1. monoclinic Ga₂Al₂N₃P [Cm]: DFT (PBE) minimum first-shell distance around Ga 2.011 Å, first-shell Ga bond distance (max.) 2.228 Å
2. monoclinic ordered Ga₀.₅Al₀.₅BN₂ [Cm]: r2SCAN meta-GGA minimum first-shell distance around Ga 1.853 Å, first-shell Ga bond distance (max.) 1.934 Å
3. hexagonal YGa₂ intermetallic [P6/mmm], [0001] axis strained by +3%, remaining dimensions unchanged: r2SCAN meta-GGA (remark: doubtful: two programs disagree under PBEsol) minimum first-shell distance around Ga 2.409 Å, first-shell Ga bond distance (max.) 2.409 Å
4. In2GaAl3N6 [Cm]: DFT (PBEsol) minimum first-shell distance around Ga 1.937 Å, first-shell Ga bond distance (max.) 2.019 Å